| Crystal | Symmetry | Case | Theory | Remark | Result |
|---|---|---|---|---|---|
| Sn2Ge5C | Pm | neutral Sn vacancy (next to 2 C), 32-atom cell, from the pure elements | r2SCAN | - | formation energy 1.67 eV |
| BaZnO2 | Pna21 | - | MACE-MPA-0+D3(BJ) (machine-learned potential) | - | formation energy -2.13 eV per atom |
| Zr6PtSb2 | P31m | Bi substituting for Sb, 1 in 12 | r2SCAN | - | substitution energy 0.96 eV |
| CaAg2S2 | P-3m1 | (10-11) facet, 9.5 Å slab | N12-SX | - | ionization energy 5.03 eV |
| TaW2Mo5 | I4/mmm | zirconium replacing tungsten, 1/8 substitution | r2SCAN+SOC | doubtful: it includes the strain energy of another functional's geometry | substitution energy 0.04 eV |
| TiCo2Pt | P42/mmc | zirconium replacing titanium, 1/8 substitution | PBEsol | - | lattice constant a 3.682 Å; lattice constant c 7.428 Å; mean distance from the doped site to its 12 nearest neighbours 2.664 Å; change in volume per atom 1.464 % |
| Sc2FeSi2 | C2/m | aluminum replacing silicon (3-fold site), 1/12 substitution | r2SCAN | - | density of states within about 0.4 eV of the Fermi level 0.598 states/eV per atom |
| Zn3GaO4 | I-42m | aluminum replacing gallium, 1/4 substitution | HSE06 | - | substitution energy -2.51 eV |
| K4MnCl6 | Im-3m | neutral manganese vacancy, supercell of 44 atoms | r2SCAN+rVV10 | - | net spin moment of the cell 13 μB; largest spin moment on one atom 4.375 μB |
| ilmenite-type NiTiO3 | - | aluminum replacing titanium, 1/8 substitution | r2SCAN | not the ground state | lattice constant a 5.000 Å; lattice constant c 13.64 Å; mean distance from the doped site to its 6 nearest neighbours 1.946 Å; change in volume per atom -1.554 % |
| Nb6Ru7 | R-3m | - | SevenNet-l3i5 (machine-learned potential) | - | volume 16.0 Å³ per atom |
| Cr2Pd4AgAu | I4/mmm | - | HSE06 | - | calculated band gap 0.00 eV |